First-principles data

Formula & Symmetry & Functional & Remark & Result \\
\hline
In$_3$AsSb$_2$ & P-3m1, No. 164 & BLYP & - & DOS near E$_F$ (about ±0.4 eV) 0.548 states/eV per atom \\
URuGa$_5$ & P4/mmm, No. 123 & PET-OMat-S (machine-learned potential) & - & volume per atom 18.3 A^3/atom \\
In$_2$GaPBi$_2$ & I-4m2, No. 119 & r2SCAN & - & DOS near E$_F$ (about ±0.2 eV) 0.041 states/eV per atom \\
CsYbO$_2$ & R-3m, No. 166 & DD-RSH-CAM & 4f levels left out & calculated min. direct gap 5.327 eV \\